| Formula | Space group | Functional | Result |
|---|---|---|---|
| Mg3Cd2BeS3Te3 | Cm | PET-OMat-S+D3(BJ) (machine-learned potential) | G_VRH 14.58 GPa; Young's modulus (Voigt–Reuss–Hill average) 39.75 GPa; maximum phonon frequency at Γ (simulation cell) 530.2 cm^-1; mixing energy relative to Cd5BeS3Te3 and Mg5BeS3Te3 in the Cm structure 31.18 meV atom⁻¹; isotropic Poisson ratio (VRH) 0.363; speed of sound (longitudinal, polycrystalline) 4.039 km/s |
| In5NP3As | R3m | PET-OMat-S (machine-learned potential) | G_VRH 29.61 GPa; Young's modulus (Voigt–Reuss–Hill average) 76.46 GPa; elastic tensor component C11 102.0 GPa; elastic tensor component C12 41.11 GPa; elastic tensor component C13 34.62 GPa; elastic tensor component C33 125.7 GPa |
| SrSnF6 | Fm-3m | PBEsol+D3(BJ) | G_VRH 20.84 GPa; Young's modulus (Voigt–Reuss–Hill average) 55.65 GPa; elastic tensor component C11 151.2 GPa; elastic tensor component C12 8.75 GPa; elastic tensor component C44 6.07 GPa |
| Mn8V3FeAl4 | Pm-3m | PET-OMat-S (machine-learned potential) | G_VRH 96.84 GPa; Young's modulus (Voigt–Reuss–Hill average) 237.4 GPa; maximum phonon frequency at Γ (simulation cell) 387.1 cm^-1; mixing energy relative to Mn2FeAl and Mn2VAl in the Fm-3m structure 0.117 meV atom⁻¹; isotropic Poisson ratio (VRH) 0.226; speed of sound (longitudinal, polycrystalline) 6.529 km/s |